Co₄WTa₅ (space group P4/mmm) was studied in SevenNet-l3i5 (machine-learned potential), where its atomic volume equals 15.0 Å³ per atom.